{"compound": "a free-standing (100) film of 6 cation layers cut from polar orthorhombic (Pca21) ZrO2", "system": "polar axis c, with 2 NH3 taken up on each face per 26 Å² cell", "method": "LDA on r2SCAN+rVV10 geometries", "remark": "not checked against measurements; sensitive to the arrangement of H", "magnitude of the difference between its faces' vacuum levels [eV]": 0.00}